DFT results

1. film of a-Ga₀.₈Si₀.₂O₁.₁₆N₀.₂₉ on GaN: r²SCAN (remark: a learned potential made the glass) insulator density 4.208 g/cm³, insulator's optical permittivity 3.296
2. Fm-3m Rh(111) on P-3m1 SrZn2As2(0001): r²SCAN+rVV10 shortest distance across 2.41 Å, interface dipole 1.10 eV
3. amorphous B0.8Mg0.2O1.4 on GaN: r²SCAN (remark: a learned potential made the glass) insulator density 1.877 g/cm³, insulator's optical permittivity 2.125
4. P21/c Ba3As14(001) on P2/c MgWO4(010): r²SCAN+rVV10 work of separation 0.21 J/m², shortest distance across 2.87 Å, interface dipole -0.44 eV
5. Pd(100) [Fm3̄m] on Bi₁₂GeO₂₀(100) [I23]: r²SCAN+rVV10 shortest distance across 2.05 Å
6. Zr3Ga2 on c-BN(001): r²SCAN with HSE06 band edges (remark: this method failed its lab check) electron barrier 3.17 eV, hole barrier 2.61 eV
7. CuInSe₂(103) [I4̄2d]/CuGaSe₂(103) [I4̄2d] interface, fit 3: r²SCAN+rVV10 (remark: not checked against measurements) valence offset (film less substrate) 0.01 eV, conduction offset (film less substrate) -0.55 eV
8. film of a-Al₀.₇Ti₀.₃O₁.₆₅ on ML WSe₂: r²SCAN with hybrid band edges (remark: a learned potential made the glass; this method failed its lab check) electron barrier 0.297 eV, hole barrier 3.999 eV
9. nitrogen in platinum at 800 K: r²SCAN segregation energy at the deepest site -0.796 eV, volume added per dissolved atom 11.075 Å³
10. LaOBr(001) [P4/nmm] on Co(101̄0) [P6₃/mmc]: r²SCAN+rVV10 (remark: carriers leaked into the film; an idealized interface; this method failed its lab check) inverse interface capacitance with frozen ions -0.7 m²/F, added equivalent oxide thickness with frozen ions -0.2 Å
11. β-Al0.25In0.5Ga1.25O3/β-Al1.25In0.5Ga0.25O3 on β-Al0.25In0.5Ga1.25O3(010): a dielectric-dependent hybrid + spin-orbit coupling electron barrier from the first layer into the second 0.663 eV, calculated first layer's gap 4.544 eV, calculated second layer's gap 5.431 eV
12. Hg₀.₆₈₇₅Mg₀.₃₁₂₅Te/Hg₀.₅Cd₀.₁₂₅Mg₀.₃₇₅Te, pseudomorphic on CdTe(001): HSE06 + spin-orbit coupling electron barrier from the first layer into the second 0.310 eV, hole barrier from the first layer into the second 0.133 eV, calculated first layer's gap 0.524 eV, calculated second layer's gap 0.968 eV
13. VNi3 on Ga2AsSb(001): r²SCAN interface energy 0.86 J/m²
14. amorphous Ti0.7Hf0.3O2 on GaN: r²SCAN with hybrid band edges (remark: a learned potential made the glass) hole barrier 0.939 eV
15. (010)-oriented TiSi contact on (110)-oriented silicon, with gallium substituted for silicon at the interface, 1.59 × 10¹⁴ atoms per square centimeter: r²SCAN (remark: the contact is strongly strained; the reference site may not be converged; an idealized interface; this method failed its lab check) segregation energy (from the interior of Si) -1.21 eV, segregation energy (from the interior of TiSi) -1.09 eV, partition energy (inside TiSi less inside Si) -0.12 eV
16. Fd-3m C(100) on P4/mmm TiAl(110), which rearranged: r²SCAN+rVV10 (remark: this method missed its lab check) static permittivity of the film's bulk crystal along the normal 5.79, electronic permittivity of the film's bulk crystal along the normal 5.79
17. Mo₂B–O-terminated diamond(001) interface: r²SCAN with HSE06 band edges (remark: this method failed its lab check) electron barrier 2.83 eV, hole barrier 2.47 eV
18. ZrSi–Si(110) interface, with Ge segregated at the interface: r²SCAN with HSE06 band edges (remark: this method failed its lab check) electron barrier 0.31 eV, hole barrier 0.81 eV
19. Sn substituting for Al, Ga or In at the In₀.₅Al₀.₅As/In₀.₅Ga₀.₅As(001) interface, 1.44 × 10¹⁴ atoms per square centimeter: HSE06 energy relative to the main interface site (in place of Ga, in the interior of In0.5Ga0.5As) -0.04 eV, energy relative to the main interface site (in place of Ga, in the fourth atomic layer of In0.5Ga0.5As) 0.00 eV, energy relative to the main interface site (in place of Ga, in the second atomic layer of In0.5Ga0.5As) 0.02 eV, energy relative to the main interface site (in place of In, in the interior of In0.5Al0.5As) 0.07 eV
20. FeB₄–α-Ga₂O₃(0001) interface: r²SCAN interface energy 0.75 J/m²
21. Al in place of Si at the interface of NiSi(212) on Si(001), 0.56×10¹⁴ per cm²: r²SCAN (remark: a nearly equal site gives another shift; the contact is strongly strained; an idealized interface; this method failed its lab check) segregation energy (from the interior of Si) -1.52 eV, segregation energy (from the interior of NiSi) -0.27 eV
22. TiIr on 3C-SiC(001): r²SCAN with HSE06 band edges (remark: this method failed its lab check) electron barrier 0.43 eV, hole barrier 1.79 eV
23. In₀.₈₁₂₅Ga₀.₁₈₇₅As/In₀.₂₅Ga₀.₇₅As, pseudomorphic on GaAs₀.₃₇₅Sb₀.₆₂₅(001): HSE06 + spin-orbit coupling electron barrier from the first layer into the second 0.156 eV, hole barrier from the first layer into the second -0.085 eV, calculated first layer's gap 0.414 eV, calculated second layer's gap 0.484 eV
24. C_As at the As-terminated ErAs(001)/GaAs(001) interface, 1.56 × 10¹⁴ atoms per square centimeter: HSE06 (remark: an idealized interface; the same calculation in r2SCAN failed its lab check on Si and Ge) segregation energy (from the interior of GaAs) -0.27 eV, segregation energy (from the interior of ErAs) -1.01 eV, partition energy (inside ErAs less inside GaAs) 0.74 eV
25. Hf(0001) on C(0001) (graphite structure): r²SCAN+rVV10 (remark: this method failed its lab check) work of separation 1.64 J/m², work of adhesion (at most twice the metal's surface energy) 1.64 J/m², contact angle 104 degrees
26. PtSe₂(0001) [P3̄m1] on a LaSeF(0001) [P6₃/mmc] substrate: r²SCAN+rVV10 with HSE06 band edges (remark: this method failed a lab check: a barrier's change between two metals on one substrate) electron barrier 2.26 eV, hole barrier 0.19 eV
27. P4/mmm TiAl(110) on R-3m RbTmO2(0001): r²SCAN+rVV10 with HSE06 band edges (remark: this method failed a lab check: a barrier's change between two metals on one substrate; 4f levels left out) electron barrier 4.37 eV, hole barrier 0.74 eV
28. AlN(101̄0) [P6₃mc] on CaGa₂As₂(101̄4) [R3̄m]: r²SCAN+rVV10 work of separation 1.19 J/m², shortest distance across 2.00 Å, interface dipole 0.21 eV
29. HfSe₂(0001) [P3̄m1] on CdS(112̄0) [P6₃mc]: r²SCAN+rVV10 work of separation 0.25 J/m², shortest distance across 3.44 Å, interface dipole -0.26 eV
30. YF₃(111) [Pnma] on Rh(110) [Fm3̄m]: r²SCAN+rVV10 (remark: this method missed its lab check) electronic permittivity of the film along the normal 2.57
31. YB2 on SiGe(001): r²SCAN interface energy 0.75 J/m²
32. Cr₃C(010) [Pnma] on AlGaAs₂(100) [P4̄m2] [zincblende (110)]: r²SCAN+rVV10 shortest distance across 2.27 Å, interface dipole 0.25 eV